Computed values

With LDA+U, we obtain for an isolated sheet of manganese nickel oxide (Mn2NiO8) (P-3, trigonal) (2 monolayers) a magnetization M of 0.18 Bohr magnetons per atom.
With HSE06, we obtain for the (100) surface of Mn2ZrGe2 (I4/mmm) (5.6 Å film) a magnetization M of 1.49 Bohr magnetons per atom.
With r²SCAN+rVV10, we obtain for a (010)-oriented VK2Cl3F surface (Immm, orthorhombic) (film 9.8 angstroms in thickness) (remark: not the ground state) a magnetization M of 0.43 Bohr magnetons per atom.
Calculations on the La-Gd-Pt-Mg compound LaGd5PtMg2 (Amm2, orthorhombic) with PBEsol yield a magnetization M of 4.24 Bohr magnetons per atom.
Calculations on the (100) surface of CuMoO4-III (P-1) (4.6 Å film) with PBEsol (remark: not the ground state) yield a magnetization M of 0.17 Bohr magnetons per atom.
With HSE06, we obtain for the (10-10) facet of Nb-Co compound NbCo2 (P6_3/mmc, hexagonal) (film 8.2 angstroms in thickness) a magnetization M of 1.24 Bohr magnetons per atom.
With PBEsol, we obtain for the (100) facet of Mo-Co compound MoCo8 (I4/mmm, tetragonal) (film 14.9 angstroms in thickness) a magnetization M of 1.11 Bohr magnetons per atom.
With HISS, we obtain for the Pt-Ni compound Pt5Ni (P-62m, hexagonal) a magnetization M of 0.61 Bohr magnetons per atom.
Calculations on a (001)-oriented uranium monoarsenide surface (Fm-3m, cubic) (film 11.4 angstroms in thickness) with r²SCAN+SOC yield a magnetization M of 1.23 Bohr magnetons per atom.
Calculations on Ce2LiO3H (Immm, orthorhombic) with PBEsol+SOC yield a magnetization M of 0.21 Bohr magnetons per atom.
Calculations on the (001) surface of NiTa2O6 (P42/mnm) (13.5 Å film) with HSEsol yield a magnetization M of 0.22 Bohr magnetons per atom.
With GAM, we obtain for ferrous sulphate (Pmn2_1, orthorhombic) (remark: not the ground state) a magnetization M of 0.67 Bohr magnetons per atom.
Calculations on a (110)-oriented slab of iron germanide (Fe4Ge) (thickness: approx. 9 Å) with r2SCAN yield a magnetization M of 2.13 Bohr magnetons per atom.
Calculations on dysprosium nickel phosphide (DyNi2P2) (I4/mmm, tetragonal) with MS0 yield a magnetization M of 0.95 Bohr magnetons per atom.
With r2SCAN, we obtain for the Co-Al compound Co3Al (I4/mmm, tetragonal) a magnetization M of 1.23 Bohr magnetons per atom.
Calculations on strontium vanadium molybdenum oxide (SrV2MoO8) (C2/m, monoclinic) with PBEsol yield a magnetization M of 0.15 Bohr magnetons per atom.